otherwise clean Si(001)-(2×1) with rebonded SB step edges, reaction PH2* → PH* + H* (decomposition of an adsorbed fragment; the group's H moves to a surface Si atom that is three or more bonds from its site, and its P atom bonds to a surface Si atom that is bonded to its site) at two neighbouring rebonded atoms at a step's foot (Si-PH2 and Si-H), 4.73 nm² cell by transition-state theory on rev-vdW-DF2//r2SCAN+rVV10 (remark: r2SCAN+rVV10 missed its lab check on barriers; a bare dimer is flat rather than buckled in some state; a spin crossing wasn't calculated; its electronic state is in doubt; the steps were kept buckled, though a level form with spins is lower in some methods) -> log₁₀ of the first-order rate constant for barrier crossing at 400 °C, in s⁻¹ 5.2, log₁₀ of the first-order rate constant for barrier crossing at 600 °C, in s⁻¹ 7.0, log₁₀ of the first-order rate constant for barrier crossing at 800 °C, in s⁻¹ 8.1, log₁₀ of the first-order rate constant for barrier crossing at 1000 °C, in s⁻¹ 8.8
dissociation of adsorbed BH2OC(CH3)(CHC(CH3)(O)) into acac* and BH2* on Rh(100), acac: acetylacetonate by optB88-vdW//rev-vdW-DF2 (remark: not checked against measurements; a lower, chelated state may have been missed) -> reaction energy at infinite separation of the adsorbed species -0.23 eV
amorphous hydrogenated silicon with 10 at.% hydrogen content (simulated as H12Si108), reaction Si-Si + HCl → Si-Cl + H-Si of one molecule with one Si-Si bond, at one 2.33 Å bond picked for a low transition state, with the attacked Si bonded to 4 Si, and the leaving Si to 4 Si at angles of 89°, 111° and 134° to the bond by r2SCAN+rVV10 (remark: a learned potential made the glass; some cells of the glass have a lower form) -> ZPE correction to the energy of the reactant complex (relative to the isolated molecule and pristine glass) 0.02 eV, change in zero-point energy on reaction (from the free molecule and the empty glass) 0.05 eV
monoclinic ZrO2, pair made of a substitutional aluminum impurity at the zirconium site and a substitutional hafnium impurity at the zirconium site, charge 0, spin 1/2, about C1 symmetry, nucleus: Zr with 7 O at 2.05 to 2.32 Å, 2.32 Å from the atom with the most spin by r2SCAN on HSE06 geometries (remark: a lower, rearranged state exists; the isotropic part is numerically unsure by about 3 MHz; the isotropic part lacks core polarization; in a test radical the isotropic part was over 25% off the all-electron value) -> isotropic component of the ⁹¹Zr hyperfine tensor 8.46 MHz
NbC [#225], substitutional manganese impurity at the carbon site, rich limits set by the pure elements or spontaneous vacancies, ignoring other compounds by optB86b-vdW on r2SCAN geometries (remark: not checked against measurements) -> heat of solution of bulk manganese at the Nb-rich limit 4.11 eV, heat of solution of bulk manganese at the C-rich limit 4.24 eV
bulk solid PdCl2 [Pnnm], etch reaction PdCl2(s) + 2 HBr(g) → PdBr2(g) + 2 HCl(g) by r2SCAN+rVV10 (remark: another spin state is close in energy) -> overall energy of reaction per atom etched 2.37 eV
HfO2/GaN(0001) interface, O atom (bonded to 1 Ga at 1.97 Å and 2 Hf at 2.05 to 2.11 Å; 2.3 Å from the defect's centre; 1.0 Å into the amorphous HfO2 from the interface at the Ga face (0001) of GaN) at an O vacancy (charge +2; 2.5 Å into the amorphous HfO2 from the interface at the Ga face (0001) of GaN) in a stack by PBEsol ΔSCF on HSE06 geometries (remark: atoms' shifts narrowly missed their lab check; one small model of the interface) -> O 1s binding energy shift with respect to the same atom without the defect 0.64 eV, initial-state term of ΔEB(O 1s) relative to the same atom in the defect-free model 0.73 eV, contribution of final-state screening to the oxygen 1s XPS shift compared with the same atom without the defect -0.09 eV
aqueous conversion of [Y(NO3)(OH)(H2O)5]⁺ (distorted dodecahedral, singlet, ligand bound by 2 O) to [Y(NO3)(OH)(H2O)4]⁺ (pentagonal bipyramidal, singlet, ligand bound by 2 O), balanced by liquid water; ligand, in any protonation state: nitrate by PBE0-D3(BJ)/SMD//B3LYP-D4 with no outer waters (remark: not checked against measurements) -> standard Gibbs energy difference (products − reactants) at 25 °C -1.6 kJ mol⁻¹
Ru(acac)3 adsorbed on Al-terminated RuAl(100) precovered with 4.3 C2H5 per nm², 1.61 nm² cell, acac: acetylacetonate by RPBE//rev-vdW-DF2 (remark: the same calculation in rev-vdW-DF2 missed its lab check on clean surfaces) -> binding energy to the surface (negative if bound) 4.38 eV, change in E_ads with respect to the pristine surface (positive = less strongly bound) 5.25 eV
a-In-Zn-O (cation ratio In:Zn = 1:1), O atom (bonded to 2 In and 2 Zn; 3.15 Å from the defect) at an O vacancy (charge 0; the missing O was bonded to 1 In and 3 Zn; nearest metals In at 1.9 Å, Zn at 2.0 Å, Zn at 2.3 Å, Zn at 2.4 Å and In at 2.9 Å) by HSE06 on r2SCAN geometries (remark: such values missed their lab check; a learned potential made the glass; it may ionize in a larger cell; the sign means little, as η is near 1) -> electric quadrupole coupling constant C_Q of the O-17 nucleus -1.78 MHz
BN [#216], titanium on the boron site at the undissociated screw dislocation, Burgers vector 1/2⟨110⟩, line along ⟨110⟩, lowest core structure found, one defect per 10.2 Å of line by r²SCAN -> nearest-neighbour distance of Ti in the bulk, charge state +1 1.81 Å, Löwdin charge of Ti in the bulk, charge state +1 1.31 e
alpha-quartz GeO2, gold in an interstitial position by G₀W₀@r2SCAN + r2SCAN relaxation energies (remark: a lower state may be missing; spin-orbit coupling matters here, and is left out; less sure for a partly filled d or f shell; an unsure finite-size correction; the carriers may be the host's own; a charge may not be stable; the host's gap may be too narrow; not converged with the cell's size; not checked against measurements) -> triple donor level (3+/2+) above Ev 1.10 eV
bare Si0.5Ge0.5(100), with buckled dimers (p(2×2)), Al atom (bonded to 2 C and Cl, and to Ge of the surface) of intact adsorbed AlMe2Cl, coverage 0.82 per nm² by HSE06 ΔSCF on r2SCAN+rVV10 geometries (remark: not checked against measurements; one random arrangement of the alloy; at best metastable, as a reacted form is lower) -> ΔBE(Al 2p3/2) vs. Al bonded to 2 C and Cl in AlMe2Cl(g) -2.55 eV
Pt2Si [#139], freestanding 0.77-nm-diameter nanowire oriented along the [001] direction, 18 atoms per repeat, as Pt12Si6 by PBEsol on rescaled r2SCAN geometries (remark: run without spin, though it may be magnetic) -> density of states at the Fermi level 0.779 states/(eV atom)
orthorhombic Hf0.5Zr0.5O2(100) on amorphous SiO2, O atom (bonded to 2 Si at 1.69 to 1.70 Å, 1 Hf at 2.52 Å and 1 Zr at 2.79 Å; 2.8 Å from the defect's centre; 0.4 Å into the amorphous SiO2 from the interface) at an O vacancy with added Cl (charge +1; 0.1 Å into the amorphous SiO2 from the interface) in a stack by HSE06 (remark: one small model of the interface; the alloy is an ordered stand-in) -> ground-state intrinsic atomic orbital charge q_IAO of O -0.90 e
net deposition reaction MoF5 (g) + 13⁄4 SiH2I2 (g) -> MoSi2 (s) + 5⁄4 SiF4 (g) + 13⁄2 HI (g) by RPBE//rev-vdW-DF2 (remark: this method missed its lab check, putting depositions too far uphill) -> electronic reaction energy ΔEr -2.53 eV, reaction Gibbs energy at 200 °C with all gaseous species at partial pressures of 1 bar -4.36 eV, reaction Gibbs energy at 300 °C with all gaseous species at partial pressures of 1 bar -4.69 eV, reaction Gibbs energy at 400 °C with all gaseous species at partial pressures of 1 bar -5.02 eV
HfZrO4 [Pc], W on Hf's site next to a vacancy of O, polar orthorhombic phase, Hf and Zr in alternate (001) planes, charge -1, spin 1/2, on the O site with 1 Hf and 2 Zr at a mean 2.11 Å, about C1 symmetry, nucleus: Zr with 6 O at 2.15 to 2.40 Å and 1 W at 2.81 Å, 2.81 Å from the atom with the most spin by HSE06 (remark: hardly checked against measurements for such a metal; this charge is never the stable one; the ground state is unsure; the isotropic part is numerically unsure by about 3 MHz; the isotropic part lacks core polarization) -> smallest-magnitude principal value of the ⁹¹Zr hyperfine tensor 16.4 MHz, ⁹¹Zr principal hyperfine coupling constant of intermediate magnitude 20.0 MHz, ⁹¹Zr principal hyperfine coupling constant of largest magnitude 23.6 MHz
bare Al(111) surface, ordered monolayer of the carboxylic acid C13H26O2 (R-COOH → RCOO* + ½ H2, R = dodecyl), 3.63 molecules per nm², 1 per cell by rev-vdW-DF2 (remark: not checked against measurements; a thicker slab binds a little more weakly) -> ΔE_rxn per molecule (vs uncoated surface + gas, negative if favourable) -2.72 eV, areal reaction energy ΔE/A (uncoated surface and gas as reference, ΔE < 0 favorable) -9.9 eV/nm²
bixbyite In2O3 [#206], substitutional palladium impurity at the indium site, charge 0, spin 1/2, on the In site with 6 O at a mean 2.18 Å, about Ci symmetry, nucleus: In with 6 O at 2.14 to 2.24 Å, 3.35 Å from the atom with the most spin, mean of 2 alike, the higher in axial coupling's size of 2 such by r2SCAN on HSE06 geometries (remark: rough, as it's sensitive to the k-mesh; the isotropic part lacks core polarization) -> A_iso(¹¹⁵In) -33.5 MHz, axial hyperfine parameter b for indium-115 (with A∥ = a + 2b) 1.22 MHz
TiSi [Pnma], randomly placed N atoms on Si sites, 6.2 per 100 lattice sites, or 12% of the Si sites by PBEsol (remark: many defects may have changed form on relaxing) -> RMS atomic displacement from lattice sites 0.28 Å, largest eigenvalue of the strain tensor relative to the volume-matched perfect crystal, in any cell, accurate to within 2 points 2.5 %
the aqueous oxidation of the Ge-Si bond of Ge(OH)-Si at a corner of a ten-atom cage cut from silicon and capped with H, as on a (111) face, with Si elsewhere (a cluster model of SiGe) by H2O2, 3 further explicit waters, etchant at 1 mol/L, multistep oxidation by ωB97M-V/SMD//B3LYP-D4 (remark: this method missed its lab check) -> relative Gibbs energy of the post-reaction complex (25 °C, separated reactants as zero) -407.1 kJ mol⁻¹
Al(Me-amd) adsorbed on Cu(111), Me-amd: N,N'-dimethylacetamidinate by rev-vdW-DF2 (remark: this method missed its lab check) -> E_form using solid Al and CH4, NH3 and H2 gases as references 2.54 eV
regular Si-Si bond with added OH near the interface of SiO2 on Si0.75Ge0.25(001) strained to Si, 1.6 Å into the Si0.75Ge0.25 from interface 1 by r²SCAN (remark: one site in one model; one charge is only metastable; a lower structure may be missing; its depth differs with its charge; the same calculation in HSE06 missed its lab check) -> E(+1/0) − EV, with EV of Si0.75Ge0.25 0.99 eV, E(+1/-1) − EV, with EV of Si0.75Ge0.25 0.65 eV
Si2Cl6/NiSi(111) (Ni/Si termination, acac precoverage 1.9 × 10¹⁴ cm⁻²), 1.54 nm² cell, acac: acetylacetonate by r2SCAN+rVV10//rev-vdW-DF2 (remark: the same calculation in rev-vdW-DF2 missed its lab check on clean surfaces) -> binding energy to the surface (negative if bound) -0.67 eV
a single Ti adatom on Ni(111) under 1.5% of biaxial tension by transition-state theory on RPBE (remark: not checked against measurements; only a scale, as the barrier is under 3 kT) -> rate constant k_hop(250 °C) per path, easiest direction 1.7e+11 s⁻¹, rate constant k_hop(400 °C) per path, easiest direction 3.2e+11 s⁻¹
hafnon (HfSiO4), pair made of a substitutional lanthanum impurity at the hafnium site and silicon on the hafnium site, charge -2, C1 symmetry, atom: the defect's Si, with 3 O as neighbours by RPBE at r2SCAN's lattice -> Einstein frequency along the stiffest axis (all other atoms fixed) 449 1/cm
hexagonal La2O3 [P-3m1], interstitial O next to interstitial O, charge -2, at a 6-fold site of O, C1 symmetry, local vibrational mode: the 4th highest of 6 by r²SCAN (remark: may lie within the host's longitudinal optical band) -> share of the mode's kinetic energy on an O 2.65 Å from the defect's O, the highest in share of 4 such 0.20, share of the mode's kinetic energy on an O 2.65 Å from the defect's O, the 2nd highest in share of 4 such 0.14, mode localization by kinetic energy fraction on the more strongly participating of 2 O neighbors 2.66 Å from the defect's O 0.13, E_kin(atom)/E_kin(mode) for the defect O nearest to La 0.12, E_kin(atom)/E_kin(mode) for O at 2.66 Å from the defect O (smaller ratio of 2 such atoms) 0.07, share of the mode's kinetic energy on an O 2.65 Å from the defect's O, the 3rd highest in share of 4 such 0.06
a-SiO2 surface at a coverage of 4.1 OH/nm², band of the symmetric C-H stretch of CH3 bonded to N (2 modes per cell) at the reacting site before the step O-H* + (O)2Hf(NEtMe)2* → (O)3Hf(NEtMe)* + HNEtMe (earlier: Hf(NEtMe)4 binds at O-H and loses NEtMe as HNEtMe, then the grafted group loses NEtMe as HNEtMe to another O-H), 1.5 nm² cell by PBEsol (remark: one small patch, and a learned potential made the glass) -> mean length of the bonds involved in the stretch 1.110 Å
Mg3CdTe4 [P-43m], Ca on Cd's site, an ordered alloy, with the pure elements as reservoirs by HSE06 (remark: not checked against measurements) -> E_form (EF at midgap) -1.74 eV, q minimizing the formation energy E_f(q) at EF = Eg/2 above the VBM 0.00 e, E_form at the VBM (q = 0) -1.74 eV
CH3CH2O adsorbed on Mo(110) already carrying 10.7 O adatoms per square nanometre, 1.12 nm² cell by rev-vdW-DF2 (remark: the layer has a lower arrangement that the search missed) -> d_min(O–Mo), adsorbate O to surface Mo 2.11 Å, C–H bond length in the adsorbate 1.10 Å, C-C bond length of the adsorbed species 1.51 Å, C–O bond length in the adsorbate 1.48 Å
InN, substitutional strontium impurity at the indium site by r²SCAN -> minimum Sr–N interatomic distance in charge state 0 2.41 Å, Sr off-site displacement, q = 0 0.16 Å, minimum Sr–N interatomic distance in charge state -1 2.40 Å, Sr off-site displacement, q = -1 0.01 Å
transition state 2 for aqueous-phase rupture of the In–As bond by H₂O in an In(OH)2(H2O)-AsH2 cluster representing InAs, 6 further explicit waters, in pure water, hydrolysis; at this point: In-As breaks by ωB97M-V/SMD//B3LYP-D4 -> WBI of the In–As bond to the leaving group 0.18, partial charge on the central In from IAO population analysis 1.52 e, net atomic charge of the leaving As from IAO population analysis 0.17 e